RbKAuBi in Ama2, Te substituting for Bi, 1 in 8 / mBEEF (remark: doubtful: it includes the strain energy of another functional's geometry) / substitution energy: -0.49 eV
Ge$_{8}$Si$_{5}$C$_{3}$ in Cm, neutral vacant silicon site (Va$_{Si}$) (site 5 of 5), 48-atom cell, from the pure elements / r2SCAN+rVV10 / defect formation energy: 2.57 eV
Fe$_{2}$Co$_{5}$Si in Pbam / DFT-PBEsol / density of states within about 0.4 eV of the Fermi level: 0.856 states/eV per atom / spin polarisation near the Fermi level: -9.59 % / shear modulus (Hill average): 92.58 GPa / Young's modulus (Hill average): 244.3 GPa / largest spin moment on one atom: 2.589 μB / Poisson's ratio (Hill average): 0.319
PdNi2Al3 in P4/mmm, (110) surface, 10.3 Å film / DFT-r2SCAN / density of states within about 0.2 eV of the Fermi level: 0.431 states/eV per atom
RhGa$_{4}$ in P$\bar{4}$2$_{1}$c, (101) surface plane, 7.9 Å film / DFT-r2SCAN (remark: doubtful) / density of states within about 0.2 eV of the Fermi level: 0.223 states/eV per atom
AgAt in F-43m, (110) surface, 7.0 Å film / DFT-PBEsol / electron affinity: 3.78 eV
Ta$_{2}$Nb$_{5}$ in R$\bar{3}$m, (0001) surface plane, 19.9 Å film / DFT (LDA) (remark: doubtful: it includes the strain energy of another functional's geometry) / surface energy: 2.90 J/m²
Ba$_{2}$OsInO$_{6}$ in Fm$\bar{3}$m / HSEsol (remark: not the ground state) / calculated widest gap near the Fermi level: 2.137 eV / calculated gap between filled and empty levels: 2.137 eV / largest spin moment on one atom: 1.660 μB
A15 trichromium silicide, substitutional manganese on the silicon site (Mn$_{Si}$), 1 in 8 / PET-OMat-S (machine-learned potential) / substitution energy: 1.34 eV
Cu$_{2}$CdGeSe$_{3}$Te in Cm, substitutional phosphorus on the tellurium site (P$_{Te}$), 1 in 4 / r2SCAN+D3(BJ)-ATM (remark: doubtful: it includes the strain energy of another functional's geometry) / substitution energy: 0.48 eV
Ca$_{2}$Ga$_{2}$O$_{5}$ in Ima2, substitutional manganese on the calcium site (Mn$_{Ca}$), 1 in 8 / DFT-HSE06 / calculated widest gap near the Fermi level: 3.468 eV / calculated gap between filled and empty levels: 3.468 eV / net spin moment of the cell: 5 μB / largest spin moment on one atom: 4.405 μB
Rh$_{4}$CuNi$_{3}$Al$_{4}$ in Amm2 / SevenNet-l3i5 (machine-learned potential) (remark: doubtful) / energy of mixing from RhCuAl and RhNiAl in the Fmmm structure: 5.357 meV/atom
TaPt$_{3}$Se$_{8}$ in P$\bar{3}$m1, neutral vacant selenium site (Va$_{Se}$) (site 4 of 4), 36-atom cell, from the pure elements / r2SCAN+rVV10 / defect formation energy: 1.88 eV
MnCo4Te6 in R-3 / DFT-r2SCAN (remark: not the ground state) / net moment: 0.67 μB per atom
MnFe$_{2}$Ni$_{3}$ in Amm2, (110) surface plane, 3.7 Å film / DFT-r2SCAN / density of states within about 0.2 eV of the Fermi level: 0.606 states/eV per atom / spin polarisation near the Fermi level: -61.78 % / largest spin moment on one atom: 4.045 μB
Co$_{3}$Ag$_{2}$ in P3m1 / PET-OMat-S (machine-learned potential) / elastic constant C44: 27.01 GPa / Poisson's ratio (Hill average): 0.359
Ga$_{2}$NAs in R3m, neutral gallium antisite on the arsenic site (Ga$_{As}$), 28-atom cell / DFT-PBEsol / density of states within about 0.4 eV of the Fermi level: 0.177 states/eV per atom
InGaF$_{6}$ in R$\bar{3}$, (11$\bar{2}$0) surface plane, 10.3 Å film / DFT-r2SCAN / mean distance to the nearest neighbour: 1.883 Å / distance between the film's outermost nuclei: 10.35 Å / shortest distance between two atoms: 1.734 Å
Ti5Ru4Ga in P4/mmm, (110) surface, 8.7 Å film / DFT (LDA) (remark: doubtful: it includes the strain energy of another functional's geometry) / surface energy: 2.71 J/m²
dihafnium sulfide in P6$_{3}$/mmc, substitutional carbon on the sulfur site (C$_{S}$), 1 in 8 / DFT (LDA) / density of states within about 0.4 eV of the Fermi level: 0.431 states/eV per atom
zinc hexafluorotitanate in P$\bar{3}$1c, substitutional vanadium on the titanium site, 1 in 6 / r2SCAN+D3(BJ)-ATM / net spin moment of the cell: 1 μB / largest spin moment on one atom: 0.870 μB
Sr$_{4}$Ag in Fdd2, (010) surface plane, 11.3 Å film / DFT-PBEsol / mean distance to the nearest neighbour: 3.168 Å / distance between the film's outermost nuclei: 9.438 Å / shortest distance between two atoms: 3.065 Å
WIr8 in I4/mmm, (001) surface, 5.8 Å film / vdW-DF3-opt1 / density of states within about 0.2 eV of the Fermi level: 1.298 states/eV per atom
LaY$_{2}$Fe$_{9}$ in R$\bar{3}$m / DFT-PBEsol / net moment: 1.29 μB per atom